DFT results

HSE06 with spin-orbit coupling predicts that Rb2LuYO4 in P-3m1 has a calculated band gap of 5.13 eV. Measurements on Mg2FeH6 (Fm-3m) find a formation enthalpy of -0.2847 eV/atom. DFT (PBEsol) gives cubic dimagnesium iron hexahydride in Fm-3m a formation energy of -0.38 eV/atom. r2SCAN meta-GGA gives marcasite-type nickel diselenide a calculated band gap of 0.35 eV. G0W0 with the Bethe-Salpeter equation (from r2SCAN) gives monoclinic KLiP2O6 in C2 an energy of the lowest direct exciton by G0W0 and the Bethe-Salpeter equation of 8.22 eV and a calculated binding energy of the exciton that the optical gap counts of 1.36 eV. r2SCAN+rVV10 gives rhombohedral Ra2BiI in R-3m a volume of 50.3 Å³/atom. r2SCAN meta-GGA gives Au2Ga2Sn in P63/mmc a volume of 20.4 Å³/atom. r2SCAN+U predicts that monoclinic RbFe2SbO5 in P2/c has a largest atomic moment of 3.64 μB, a magnetisation of 0.00 T and a lead of parallel spins over the best other order of -302 meV per magnetic atom. r2SCAN meta-GGA gives tetragonal TlAgF6 in P42/m a calculated least direct gap of 1.93 eV. r2SCAN meta-GGA gives orthorhombic FeNiB2 in Amm2 a formation energy of -0.26 eV/atom. r2SCAN meta-GGA predicts that triclinic Cs5AuSn4 in P-1 has a density of 4.42 g/cm³, an energy above competing phases of 31 meV/atom and a cohesive energy of 2.36 eV/atom. r2SCAN meta-GGA predicts that CaMnSn in P4/nmm has a magnetic moment of 0.00 μB/atom. Experimentally, CsLuCdTe3 (Cmcm) has a density of 6.106 g/cm³ (orthorhombic, X-ray density). r2SCAN meta-GGA gives orthorhombic CsLuCdTe3 in Cmcm a density of 5.91 g/cm³, an energy above competing phases of -11 meV/atom and a cohesive energy of 3.40 eV/atom. r2SCAN meta-GGA predicts that KMoF4 in C2/c has a largest atomic moment of 0.95 μB, a magnetisation of 0.00 T and a lead of parallel spins over the best other order of -234 meV per magnetic atom. r2SCAN+rVV10 gives Ga2SbAs in I-42d a density of 5.51 g/cm³, an energy above competing phases of 16 meV/atom and a cohesive energy of 3.29 eV/atom. r2SCAN meta-GGA predicts that tetragonal Ti2WAl in P4/mmm has a formation energy of -0.29 eV/atom. an optimally tuned hybrid (PBE-based) gives tetragonal K4Ca2As2Te in I4/mmm a tuned share of exact exchange at short range of 32.4 % and a spread of the Wannier function that it's tuned on of 3.46 Å². r2SCAN meta-GGA gives cubic CsFe4Sb12 in Im-3 a magnetic moment of 0.00 μB/atom. In the lab, BeSe (F-43m) shows a smallest direct gap of 5.5 eV (zincblende, direct gap at zone centre). HSE06 hybrid DFT gives B3 beryllium selenide a calculated least direct gap of 5.38 eV. r2SCAN+U with independent particles and HSE06's gap, where absorption reaches 1 per μm predicts that K13Fe4O17 in P-1 (gap: HSE06, wavelength: 589, thickness: 500) has a photon energy at which absorption reaches 1 per μm of 2.03 eV. r2SCAN meta-GGA gives rhombohedral Ni2ZrGa in R-3m a density of 8.25 g/cm³, a cohesive energy of 5.00 eV/atom and a states at Fermi level of 0.63 per eV per atom. r2SCANh gives rhombohedral NaMg4N3 in R-3m a calculated band gap of 2.09 eV. r2SCAN+U gives triclinic Li5Mn3O8 in P1 (remark: the magnetic order is undecided) a largest atomic moment of 3.26 μB, a magnetisation of 0.87 T and a lead of parallel spins over the best other order of 0.0 meV per magnetic atom. r2SCAN meta-GGA predicts that MgIn2TeSe3 in R3m has a density of 4.99 g/cm³, an energy above competing phases of 59 meV/atom, a cohesive energy of 3.15 eV/atom and a states at Fermi level of 0.05 per eV per atom. Experiment gives KAuBr4 (P21/c) a density of 4.84 g/cm³ (pycnometry). r2SCAN+rVV10 predicts that monoclinic KAuBr4 in C2/c has a density of 4.94 g/cm³ and a cohesive energy of 2.61 eV/atom. r2SCAN meta-GGA gives trigonal CuRhS2 in P3m1 a shear modulus of 38 GPa and a Young's modulus of 103 GPa. r2SCAN+U gives rhombohedral NiCoAl2O6 in R3 a bulk modulus of 228 GPa. r2SCAN+rVV10 predicts that cubic Cs2LiAlI6 in Fm-3m has a volume of 38.0 Å³/atom. r2SCAN+rVV10 gives K4Pt3Sb2 in P-3m1 a density of 6.42 g/cm³, a cohesive energy of 3.55 eV/atom and a states at Fermi level of 0.23 per eV per atom. r2SCAN+rVV10 predicts that cubic gadolinium monobismuthide in Fm-3m has a magnetic moment of 0.00 μB/atom. r2SCAN+rVV10 predicts that monoclinic PbHf(PO4)2 in C2/m has a shear modulus of 42 GPa and a Young's modulus of 105 GPa. r2SCAN+U gives monoclinic CaFeF6 in P21 (remark: the magnetic order is undecided) a largest atomic moment of 3.27 μB, a magnetisation of 0.45 T and a lead of parallel spins over the best other order of 0.0 meV per magnetic atom. r2SCAN meta-GGA predicts that orthorhombic RhBe2 in Cmcm has a volume of 9.8 Å³/atom.